formula  symmetry  system  method  remark  electron effective mass m* [m_e]
Pb2HfTiO6  I4mm  P = 5 GPa  r2SCAN  doubtful  0.91